DFT results

Compound & Space group & System & Functional & Remark & Result \\
\hline
B$_{2}$CS & No. 122 & - & HSE06 & - & lattice parameter a 4.127 Å; unit-cell parameter c 8.170 Å; crystal density 3.136 g/cm^3; nearest-neighbor distance averaged over all atoms 1.719 Å; average nearest-neighbor distance around S (CN = 4) 1.944 Å \\
InGa2N2As & P3m1 & Pb substituting for In (site 2 of 2), 1 in 8 & LDA & doubtful: it includes the strain energy of another functional's geometry & substitutional energy 1.71 eV \\